We ran r2SCAN+rVV10 on Ba7NiBi2 (Cmc21) and found that its theoretical density is 5.32 g/cm3, its decomposition energy (negative if stable) is 74 meV/atom, its cohesive energy Ec is 3.10 eV atom⁻¹ and its D(EF) is 0.27 per eV per atom. When the lithium molybdenum oxide LiMo2O6 (P42/mnm) is calculated with r2SCAN meta-GGA, the formation energy from the elements is -2.1 eV atom⁻¹. When the (100) surface of HfZr3C4 (Pm-3m) is calculated with DFT (PBEsol), the surface energy σ is 1.9 J/m². When alpha-Hg2Te2O7 is calculated with r2SCAN meta-GGA, the calculated Eg is 2.2 eV. We ran r2SCAN meta-GGA on WV15Nb15HfO80 (Pm) and found that its V/N is 17 Å³/atom. When the Rh3Mo2VTi2C4(0001) surface (P63/mmc) (slab: large) is calculated with r2SCAN meta-GGA, the H2O adsorption energy (r2SCAN) is -0.45 eV. When the (10-17) surface of NaBiTe2 (R-3m) is calculated with r2SCAN+rVV10, the surface energy σ is 0.4 J/m². We ran r2SCAN meta-GGA on Al4SiO8 (C2/m) and found that its bulk modulus B0 is 204 GPa. Experiment gives Al4SiO8 (mullite, Pbam) a bulk modulus of 166.5 GPa (single crystal, 298 K, derived from single-crystal elastic constants, resonant ultrasound spectroscopy). When Al5La3O12 garnet is calculated with r2SCAN meta-GGA, the magnetization M is 0.0 μB per atom. When the Y-Sc-Ga compound YScGa4 (Imm2) is calculated with r2SCAN meta-GGA, the bulk modulus B0 is 85 GPa. We ran r2SCAN meta-GGA on Na2GaSO4F3 (Pbcn) and found that its V/N is 12 Å³/atom. We ran r2SCAN meta-GGA on the Co-Ni-Pt compound Co3NiPt4 (P4mm) and found that its maximum local moment m_max is 2.17 μB, its saturation magnetic polarisation Js is 0.86 T, its magnitude of the spin polarisation of the Fermi-level density of states is 52 % and its min(E_non-FM) − EFM is 16 meV per magnetic atom. When Sn3O2Br2 (P21/m) is calculated with r2SCAN+rVV10, the V/N is 26 Å³/atom. We ran r2SCAN+U on Sr3Fe2O6 (R-3c) and found that its bulk modulus B0 is 120 GPa. We ran r2SCAN meta-GGA on the lutetium yttrium oxide Lu3YO6 (Ia-3) and found that its formation energy from the elements is -3.9 eV atom⁻¹. When the thallium titanium oxide Tl2Ti2O7 (Fd-3m) is calculated with HSE06 hybrid DFT, the calculated direct band gap is 0.99 eV, the calculated Eg^SOC is 0.69 eV, the theoretical density is 7.99 g/cm3 and the decomposition energy (negative if stable) is 99 meV/atom. We ran HSE06 hybrid DFT on the cesium tantalum tungsten nitride CsTaWN4 (P-3) and found that its calculated direct band gap is 2.92 eV. When the indium tantalum sulfide InTa2S4 (Pmm2) is calculated with r2SCAN meta-GGA, the V/N is 22 Å³/atom. When ZnSCl2 (C2) is calculated with r2SCAN meta-GGA, the V/N is 31 Å³/atom. We ran r2SCAN+rVV10 on the (01-10) surface plane of promethium cadmium fluoride PmCd2F7 (P-1) and found that its surface energy σ is 0.8 J/m². When the magnesium selenide MgSe2 (Pnnm) is calculated with r2SCAN meta-GGA, the magnetization M is 0.0 μB per atom. We ran r2SCANh on KBaCeTaO6 (F-43m) and found that its magnetization M is 0.0 μB per atom. When the (0 0 1) surface plane of Yb-Pd-In-Ga compound YbPdInGa (Pnma) is calculated with r2SCAN meta-GGA (remark: on (001), next to Ga, In and Yb), the r2SCAN energy of H2 fragments coadsorbed on neighboring sites is -0.34 eV. We ran r2SCAN meta-GGA on the (11-22) surface plane of Y-Th-Cu-Be compound YThCu6Be4 (P6/mmm) and found that its surface energy σ is 1.6 J/m². When CdInAsS (R3m) is calculated with r2SCAN+rVV10, the V/N is 27 Å³/atom. We ran r2SCAN meta-GGA on the (1 1 4) surface plane of SrCrO4 (strontium chromate) (I41/a) (spin-restricted) (remark: perhaps lowered by a distortion) and found that its surface energy σ is 0.5 J/m². We ran r2SCAN meta-GGA on the hafnium tantalum lead boride HfTa3PbB4 (Cmcm) and found that its magnetization M is 0.0 μB per atom. When ZnWO4 (zinc tungstate) (P2/c) is calculated with HSE06 hybrid DFT, the calculated direct band gap is 4.43 eV and the calculated Eg^SOC is 4.40 eV. When the strontium yttrium zirconium nitride SrY2Zr6N9 (R-3m) is calculated with r2SCAN meta-GGA, the calculated Eg is 0.0 eV. When CO2 (carbon dioxide) (R-3m) is calculated with DD-RSH-CAM, the calculated smallest vertical gap relative to the band gap Eg, both from DD-RSH-CAM is 1.02 eV. We ran r2SCAN meta-GGA on the (1 0 0) surface plane of scandium rhodium boride ScRhB2 (Pnma) and found that its surface energy σ is 2.6 J/m². We ran evGW0 on Sr2SeS (R-3m) and found that its calculated Eg is 4.3 eV.